Simulation summary

| compound | symmetry | case | theory | remark | result |
|---|---|---|---|---|---|
| SnGeS2Se2 | P3m1 | (1,1) superlattice | LDA | - | G_VRH 23.22 GPa; Young's modulus (Voigt–Reuss–Hill average) 60.33 GPa; stiffness matrix element C11 124.5 GPa; stiffness matrix element C12 43.22 GPa; stiffness matrix element C13 33.83 GPa; stiffness matrix element C33 44.73 GPa |
| LiCuClBr | Pm | (2,2) superlattice | PBE+D3 | doubtful: it includes the strain energy of another functional's geometry | formation energy from the elements -1.3 eV per atom |
| In3AlAs4 | Amm2 | - | r²SCAN+D4 | - | directional harmonic mean hole mass ⟨1/mh*⟩⁻¹ 0.068 mₑ |
| DyLuPt2Bi2 | P-4m2 | (1,1) superlattice | r2SCAN | - | magnetization M 0.8 μB/atom |